Calculated properties

crystal, symmetry, system, method, remark, result, experiment
LaPb7, "P4/mmm, tetragonal", -, r2SCAN, -, net spin moment 0.00 μB per atom, -
GaNbSi22O48, "P1, triclinic", -, r2SCAN+rVV10, -, ΔE_f -2.99 eV/atom, -
Pt5Au4B, "Cmcm, orthorhombic", -, r2SCAN, -, ΔE_f -0.04 eV/atom, -
MoReO6, P4/mmm, -, r2SCAN, -, ΔE_f -1.88 eV/atom, -
Hf2TeSe3, C2/m, -, r2SCAN+rVV10, -, density 7.43 g/cc; ΔE vs. competing phases 6 meV atom⁻¹; energy of cohesion 5.39 eV/atom, -
Tl2Ir2O7, "Imma, orthorhombic", -, r2SCAN, -, V/N 12.3 Å³/atom, -
Y11ThTa3TcO28, "P2, monoclinic", -, PBE0, -, ΔE_f -3.50 eV/atom, -
Pd3Bi2S2, "I213, cubic", (111)-oriented surface, RPBE, -, ΔE_ads(CO) at the RPBE level -1.18 eV, -
zinc-blende AlP, F-43m, -, r2SCAN, -, net spin moment 0.00 μB per atom, -
CsAl5Sb4Te2, "I-4m2, tetragonal", -, HSE06, -, calculated VBM–CBM gap 1.73 eV, -
Ta4Zn, "P21/m, monoclinic", (001)-oriented surface, r2SCAN, "on (001), nearest to Zn", H2O dissociation barrier starting from the gas-phase molecule at the r2SCAN level 0.53 eV; r2SCAN H2O* dissociation barrier 0.92 eV; transition-state (TS) energy for H2O splitting at the r2SCAN level 0.53 eV, -
MnGa2, "P-1, triclinic", (100)-oriented surface, r2SCAN, -, WF 4.48 eV, -
BeGa2GeAs4, I-42m, -, r2SCAN+rVV10, -, calculated minimum direct band gap 1.29 eV, -
Ca3BiI3, "Pmmm, orthorhombic", -, r2SCAN+rVV10, -, density 4.56 g/cc; ΔE vs. competing phases -9 meV atom⁻¹; energy of cohesion 3.53 eV/atom, -
ZrCu, "P4/nmm, tetragonal", -, r2SCAN, -, bulk modulus B_0 122 GPa, ZrCu (amorphous): bulk modulus 121.5 GPa (ultrasonic velocity)
NaTaSe2, P-6m2, -, r2SCAN+rVV10, -, density 7.49 g/cc; ΔE vs. competing phases 33 meV atom⁻¹; energy of cohesion 4.79 eV/atom, -
Ti2Mo3N6, "P63/mcm, hexagonal", -, r2SCAN, -, bulk modulus B_0 284 GPa, -
NaLa2AuO6, "P21/c, monoclinic", -, HSEsol, -, V/N 13.2 Å³/atom, -
Ir2TeS3, "Pnma, orthorhombic", (301)-oriented surface, r2SCAN+rVV10, -, WF 5.30 eV, -
CuGaGe2P4, "Pc, monoclinic", -, r2SCAN+rVV10, -, V/N 19.2 Å³/atom, -
ZrWSi, "Pnma, orthorhombic", (210)-oriented surface, r2SCAN, -, WF 4.41 eV, -
AgMgPS4, "Pc, monoclinic", -, r2SCAN+rVV10, -, calculated VBM–CBM gap 2.27 eV, -
BaSb2(PO4)4, R-3, (0001) surface, r2SCAN+rVV10, -, semi-local DFT ionization potential (IP) 10.34 eV; electron affinity χ from a semilocal functional 7.74 eV, -
GaPO4, "P21/c, monoclinic", -, derived from a search for surface states (r2SCAN), -, fraction of the bulk semilocal band gap retained at the surface 96 %, -